Calculated properties

| Crystal | Case | Method | Remark | Highest occupied level of the slab relative to the vacuum level before the reaction [eV] | Slab LUMO energy relative to vacuum before the reaction step [eV] | Change in the supercell dipole moment along the outward surface normal from the pre-reaction surface to the TS [e Å] |
|---|---|---|---|---|---|---|
| OH-covered a-InGaZnO4 with 6.9 OH sites per nm² | reaction O-H* + SnMe4 → O-SnMe3* + CH4 (first ligand exchange), simulation cell of area 1.16 nm² | r2SCAN+rVV10 | one patch of a glass that a learned potential made | -5.87 | -4.00 | 0.43 |